DFT results

Crystal	Space group	System	Functional	Result
cubic CsSnBr$_{3}$	-	biaxially strained by +0.8% in the (001) plane	GGA-PBEsol	density 4.162 g/cm³; mean distance to the nearest neighbour 3.140 Å; shortest distance from Cs to its first shell of neighbours 4.101 Å; longest distance from Cs to its first shell of neighbours 4.121 Å; strain normal to the (001) plane -0.219 %
Ga$_{4}$TeSe$_{2}$S	R3m	-	PBE+D3(BJ)	density 4.954 g/cm³; mean distance to the nearest neighbour 2.468 Å; lattice constant a 3.813 Å; lattice constant c 47.64 Å; mean distance from the Ga site to its 4 nearest neighbours 2.485 Å
Tl$_{2}$Pb$_{2}$FeO$_{6}$	I4/mmm	-	GGA-PBE	density 9.634 g/cm³; mean distance to the nearest neighbour 2.246 Å; lattice constant a 3.791 Å; lattice constant c 23.39 Å; mean distance from the Fe site to its 4 nearest neighbours 1.895 Å
RuCo$_{2}$PdSi$_{8}$	R3m	-	GGA-PBE	density 5.359 g/cm³; mean distance to the nearest neighbour 2.344 Å; lattice constant a 3.844 Å; lattice constant c 39.96 Å; mean distance from the Pd site to its 8 nearest neighbours 2.512 Å
Zr$_{2}$S$_{3}$Se	P3m1	-	PBE+D3(BJ)	density 4.371 g/cm³; mean distance to the nearest neighbour 2.574 Å; lattice constant a 3.658 Å; lattice constant c 11.72 Å; mean distance from the Zr site to its 6 nearest neighbours 2.586 Å
ZnVO$_{3}$	Cmcm	-	r²SCAN	density 3.901 g/cm³; mean distance to the nearest neighbour 1.822 Å; lattice constant a 5.271 Å; lattice constant b 10.17 Å; lattice constant c 5.219 Å; mean distance from the Zn site to its 5 nearest neighbours 2.035 Å
HfZrN$_{2}$	P2/m	-	GGA-PBE	density 10.39 g/cm³; mean distance to the nearest neighbour 2.282 Å
Cu$_{3}$Br$_{2}$I	I4/mmm	-	GGA-PBEsol	density 6.743 g/cm³; mean distance to the nearest neighbour 2.600 Å; lattice constant a 3.829 Å; lattice constant c 16.04 Å; mean distance from the Cu site to its 6 nearest neighbours 2.696 Å
Ga$_{2}$NAs	Cm	-	GGA-PBEsol	density 5.805 g/cm³; mean distance to the nearest neighbour 2.085 Å; lattice constant a 18.63 Å; lattice constant b 3.568 Å; lattice constant c 5.897 Å; β of the conventional cell 90.20 °
Pb$_{2}$GeSi	R3m	-	GGA-PBEsol	density 7.028 g/cm³; mean distance to the nearest neighbour 2.690 Å; lattice constant a 4.417 Å; lattice constant c 21.61 Å; mean distance from the Pb site to its 4 nearest neighbours 2.704 Å
CsRbPb$_{2}$Cl$_{6}$	P4/mmm	-	GGA-PBEsol	density 3.965 g/cm³; mean distance to the nearest neighbour 3.034 Å; lattice constant a 5.615 Å; lattice constant c 11.23 Å; mean distance from the Cl site to its 2 nearest neighbours 2.808 Å
GdYP$_{2}$	R$\bar{3}$m	-	GGA-PBE	density 5.525 g/cm³; mean distance to the nearest neighbour 2.846 Å; lattice constant a 4.031 Å; lattice constant c 19.75 Å; mean distance from the P site to its 6 nearest neighbours 2.850 Å